Computed values

Pm4HgSe3 [I4/mmm] by GGA-PBEsol → theoretical density 8.12 g cm⁻³, E_compound − E_competing phases 5 meV atom⁻¹, DOS(E_F) 0.35 per eV per atom